{"compound": "adsorbed H2 on Mo(321) with preadsorbed Si at 16.2 atoms/nm²", "system": "supercell area of 1.11 nm²", "method": "r2SCAN+rVV10//rev-vdW-DF2", "remark": "the same calculation in rev-vdW-DF2 missed its lab check on clean surfaces", "adsorption energy (negative if bound) [eV]": -0.07}
{"compound": "tBuOH adsorbed on amorphous Al2O3 with 7.2 OH per nm²", "system": "intact molecule, surface coverage 0.90 nm^-2", "method": "rev-vdW-DF2//r2SCAN+rVV10", "remark": "not checked against measurements; one small patch, and a learned potential made the glass; the surface is metastable, as it has a lower form", "adsorption energy (negative if bound) [eV]": -1.05}
{"compound": "H2S adsorbed on hydroxylated monoclinic HfO2(-111), with 2.3 terminal OH, 2.3 bridging OH and 2.3 H2O per nm²", "system": "coverage 0.76 per nm², intact", "method": "ωB97M-V//r2SCAN+rVV10", "remark": "not checked against measurements; at best metastable, as a reacted form is lower in r2SCAN+rVV10", "adsorption energy (negative if bound) [eV]": -0.65}
{"compound": "Si(nPr)Cl3 adsorbed on Si(100)-(2×1), with one H on each dimer atom", "system": "intact molecule, surface coverage 0.85 nm^-2", "method": "HSE06-D3//r2SCAN+rVV10", "remark": "not checked against measurements", "adsorption energy (negative if bound) [eV]": -0.55}
{"compound": "SiCl4 over fluorinated c-Y2O3(111) (bixbyite, 3.1 F_br per nm²)", "system": "intact molecule, surface coverage 0.52 nm^-2", "method": "RPBE-D3//r2SCAN+rVV10", "remark": "not checked against measurements; at best metastable, as a reacted form is lower in r2SCAN+rVV10", "adsorption energy (negative if bound) [eV]": -0.99}
{"compound": "AlMe2Cl adsorbed on fluorinated wurtzite ZnO(0001), with 5.6 bridging F per nm²", "system": "intact molecule, surface coverage 0.92 nm^-2", "method": "rev-vdW-DF2//r2SCAN+rVV10", "remark": "not checked against measurements; the slab has an unscreened polarization field; counts from the monomer, though the vapour can be largely dimers; at best metastable, as a reacted form is lower in r2SCAN+rVV10; a bond of the surface opens", "adsorption energy (negative if bound) [eV]": -2.19}
{"compound": "MoCl4(ads) on Mo5Si3(110) with Si termination", "method": "rev-vdW-DF2", "remark": "this method missed its lab check; a bond is so stretched that an adsorbate may be little more than its pieces; some starts fell apart, so it may be short-lived", "adsorption energy (negative if bound) [eV]": -3.63, "formation energy (against Mo(s), HCl(g) and H2(g)) [eV]": -4.10}
{"compound": "CH3C(CH3)NC(CH3)O/Cu(111) adsorption system", "method": "r2SCAN+rVV10//rev-vdW-DF2", "remark": "the same calculation in rev-vdW-DF2 missed its lab check", "adsorption energy (negative if bound) [eV]": -1.29, "formation energy (against CH4(g), NH3(g), H2O(g) and H2(g)) [eV]": 5.09}